Simulation summary

1. bare Ru(0001), tris(acetylacetonato)rhodium adsorbed on a full inhibitor layer of aniline (bound by aniline → C6H6N* + ½ H2; 1.9 per nm²), less one molecule per cell,, 1.57 nm² cell: transition-state theory on optB88-vdW//r2SCAN+rVV10 (remark: not checked against measurements; with estimated vibrations) Arrhenius activation energy of molecular desorption at 250 °C 1.66 eV, log10 of the first-order rate constant for molecular desorption in s⁻¹ at 150 °C 3.0, log10 of the first-order rate constant for molecular desorption in s⁻¹ at 250 °C 6.8, log10 of the first-order rate constant for molecular desorption in s⁻¹ at 350 °C 9.3
2. bare TiN(100) slab, RuO4 adsorbed on a full inhibitor layer of 1-octanethiol (bound by OctSH → C8H17S* + ½ H2; 5.6 per nm²), less one molecule per cell,, 1.78 nm² cell: transition-state theory on optB88-vdW//r2SCAN+rVV10 (remark: not checked against measurements; the reference layer relaxed to a lower form; with estimated vibrations) Arrhenius activation energy of molecular desorption at 250 °C 5.18 eV, log10 of the first-order rate constant for molecular desorption in s⁻¹ at 150 °C -44.0, log10 of the first-order rate constant for molecular desorption in s⁻¹ at 250 °C -32.2, log10 of the first-order rate constant for molecular desorption in s⁻¹ at 350 °C -24.2
3. NH₂/NH-terminated amorphous Si₃N₄ (4.3 NH₂/nm², 4.3 NH/nm²), triisobutylaluminium adsorbed, 2.33 nm² cell: transition-state theory on r2SCAN+rVV10 (remark: not checked against measurements; one patch of a glass that a learned potential made; the slab has a lower form) Arrhenius activation energy of molecular desorption at 250 °C 1.88 eV, log10 of the frequency factor for molecular desorption in s⁻¹ at 250 °C 20.0, log10 of the first-order rate constant for molecular desorption in s⁻¹ at 150 °C -2.4, log10 of the first-order rate constant for molecular desorption in s⁻¹ at 250 °C 1.9, log10 of the first-order rate constant for molecular desorption in s⁻¹ at 350 °C 4.8, log10 of the first-order rate constant for molecular desorption in s⁻¹ at 450 °C 6.9
4. bare amorphous HfO2, bis(ethylcyclopentadienyl)ruthenium adsorbed on a full inhibitor layer of (dimethylamino)trimethylsilane (bound by SiMe3(NMe2) → SiC3H9* + C2H6N*; 0.8 per nm²), 1.19 nm² cell: transition-state theory on optB88-vdW//r2SCAN+rVV10 (remark: not checked against measurements; one patch of a glass that a learned potential made; with estimated vibrations) Arrhenius activation energy of molecular desorption at 250 °C 1.19 eV, log10 of the first-order rate constant for molecular desorption in s⁻¹ at 150 °C 4.1, log10 of the first-order rate constant for molecular desorption in s⁻¹ at 250 °C 6.8, log10 of the first-order rate constant for molecular desorption in s⁻¹ at 350 °C 8.6
5. bare copper(111), Si(NCO)4 adsorbed on a full inhibitor layer of butanethiol (bound by BuSH → C4H9S* + ½ H2; 6.1 per nm²), less one molecule per cell,, 1.48 nm² cell: transition-state theory on optB88-vdW//r2SCAN+rVV10 (remark: not checked against measurements; with estimated vibrations) Arrhenius activation energy of molecular desorption at 250 °C 0.83 eV, log10 of the first-order rate constant for molecular desorption in s⁻¹ at 150 °C 7.8, log10 of the first-order rate constant for molecular desorption in s⁻¹ at 250 °C 9.7, log10 of the first-order rate constant for molecular desorption in s⁻¹ at 350 °C 11.0
6. disordered RuO2 layer on Ru(0001), with 3.8 OH per nm² (a model of ruthenium's native oxide), H2O adsorbed on a full inhibitor layer of aniline (bound by aniline + OH* → C6H6N* + H2O; 3.8 per nm²), 1.57 nm² cell: transition-state theory on r2SCAN+rVV10 (remark: this method missed its lab check on layers' densities and losses; its electronic state is in doubt; one patch of a glass that a learned potential made) Arrhenius activation energy of molecular desorption at 250 °C 1.19 eV, log10 of the frequency factor for molecular desorption in s⁻¹ at 250 °C 17.1, log10 of the first-order rate constant for molecular desorption in s⁻¹ at 150 °C 3.0, log10 of the first-order rate constant for molecular desorption in s⁻¹ at 250 °C 5.7, log10 of the first-order rate constant for molecular desorption in s⁻¹ at 350 °C 7.5, log10 of the first-order rate constant for molecular desorption in s⁻¹ at 450 °C 8.8
7. bare W(110), AlCl3 adsorbed on a full inhibitor layer of aniline (bound by aniline → C6H6N* + ½ H2; 2.7 per nm²), less one molecule per cell,, 1.48 nm² cell: transition-state theory on rev-vdW-DF2//r2SCAN+rVV10 (remark: not checked against measurements; with estimated vibrations) Arrhenius activation energy of molecular desorption at 250 °C 2.97 eV, log10 of the first-order rate constant for molecular desorption in s⁻¹ at 150 °C -18.7, log10 of the first-order rate constant for molecular desorption in s⁻¹ at 250 °C -11.9, log10 of the first-order rate constant for molecular desorption in s⁻¹ at 350 °C -7.3
8. F-terminated amorphous Al₂O₃ (7.2 F nm⁻²), bis(ethylcyclopentadienyl)ruthenium adsorbed, 1.11 nm² cell: transition-state theory on rev-vdW-DF2//r2SCAN+rVV10 (remark: not checked against measurements; one patch of a glass that a learned potential made; the slab has a lower form) Arrhenius activation energy of molecular desorption at 250 °C 1.03 eV, log10 of the first-order rate constant for molecular desorption in s⁻¹ at 150 °C 5.4, log10 of the first-order rate constant for molecular desorption in s⁻¹ at 250 °C 7.7, log10 of the first-order rate constant for molecular desorption in s⁻¹ at 350 °C 9.3, log10 of the first-order rate constant for molecular desorption in s⁻¹ at 450 °C 10.4